Calculated properties

At the PBEsol level, AuPd2 in Cmcm shows a density of states N(E) averaged over approximately EF ± 0.2 eV of 1.250 states/eV per atom.

According to PBE, lithium osmate in R-3c has a density of states N(E) averaged over approximately EF ± 0.2 eV of 0.532 states/eV per atom.

According to LDA, the (0 0 1) surface plane of rutile vanadium dioxide in P4_2/mnm (5.7 Å film) has a density of states N(E) averaged over approximately EF ± 0.2 eV of 0.524 states/eV per atom, a spin polarisation of the electronic states near the Fermi level of 96.02 % and a highest spin moment of any atom of 1.251 μB.

According to PBE, the (0 1 0) surface plane of NiCo2Fe3 in Cmmm (11.7 Å film) has a density of states N(E) averaged over approximately EF ± 0.2 eV of 0.991 states/eV per atom, a spin polarisation of the electronic states near the Fermi level of -67.73 % and a highest spin moment of any atom of 2.931 μB.

At the PBE level, the (10-10) surface plane of Ga2InNi6Mn3 in P-3m1 (7.2 Å film) shows a density of states N(E) averaged over approximately EF ± 0.2 eV of 0.662 states/eV per atom, a spin polarisation of the electronic states near the Fermi level of -13.26 % and a highest spin moment of any atom of 3.742 μB.

According to PBE, a slab cut parallel to the (110) plane of titanium dioxide (about 8 Å thick, with S for the outermost O) (remark: doubtful) has a density of states N(E) averaged over approximately EF ± 0.2 eV of 0.204 states/eV per atom.

According to PBEsol, In2CO in P3m1 has a density of states N(E) averaged over approximately EF ± 0.2 eV of 0.200 states/eV per atom.

At the PBE level, the (10-10) surface plane of Ni2Pd in P-3m1 (6.9 Å film) shows a density of states N(E) averaged over approximately EF ± 0.2 eV of 1.659 states/eV per atom, a spin polarisation of the electronic states near the Fermi level of -76.09 % and a highest spin moment of any atom of 0.856 μB.

At the LDA level, the (0 1 0) surface plane of TiZrSi4 in Pmmn (3.6 Å film) (remark: doubtful) shows a density of states N(E) averaged over approximately EF ± 0.2 eV of 0.456 states/eV per atom.

According to PBE, the (11-20) surface plane of PtRh in R-3m (6.9 Å film) has a density of states N(E) averaged over approximately EF ± 0.2 eV of 1.991 states/eV per atom.

At the r²SCAN+rVV10 level, the (11-20) surface plane of MoNaSO in R3m (7.6 Å film) (remark: doubtful: the cells may differ in a second way, such as a distortion that only some of them made, so their differences needn't come from the stated change) shows a density of states N(E) averaged over approximately EF ± 0.2 eV of 0.309 states/eV per atom.

According to PBE, a slab cut parallel to the (001) plane of chromium dioxide (about 7 Å thick, with Se for the outermost O) has a density of states N(E) averaged over approximately EF ± 0.2 eV of 0.564 states/eV per atom, a spin polarisation of the electronic states near the Fermi level of 71.75 % and a highest spin moment of any atom of 2.719 μB.

According to PBE, the (1 0 0) surface plane of NiPtGeSi in Pmn2_1 (7.1 Å film) has a density of states N(E) averaged over approximately EF ± 0.2 eV of 0.488 states/eV per atom.

At the PBE level, the (1 1 0) surface plane of NiCoSi in F-43m (5.7 Å film) shows a density of states N(E) averaged over approximately EF ± 0.2 eV of 1.243 states/eV per atom, a spin polarisation of the electronic states near the Fermi level of -55.07 % and a highest spin moment of any atom of 1.602 μB.

According to PBE+D3(BJ), a freestanding sheet of TaAsBr in R3m (4 layers) has a density of states N(E) averaged over approximately EF ± 0.2 eV of 0.980 states/eV per atom.

At the LDA level, CoAg in P-6m2 shows a density of states N(E) averaged over approximately EF ± 0.2 eV of 1.251 states/eV per atom, a mean Fermi velocity ⟨vF⟩ of 2.856 10⁵ m/s, a spin polarisation of the electronic states near the Fermi level of -76.94 % and a highest spin moment of any atom of 1.827 μB.